DFT results

| formula | system | theory | remark | oxygen–aluminum bond length [Å] | substrate–adsorbate bond distance d(O–Ta) [Å] |
|---|---|---|---|---|---|
| hydroxyl-terminated α-Al₂O₃(0001) at a bridging OH coverage of 15.3 nm⁻² | surface O atom (bonded to Al, and to Ta of the adsorbate; 0.4 Å above the adsorbate-free surface's top heavy atom) beside the adsorbed product of the step O-H* + Ta(NMe2)5 → O-Ta(NMe2)4* + HNMe2, coverage 0.73 per nm² | r2SCAN+rVV10 | the product may have lower forms | 1.89 | 1.87 |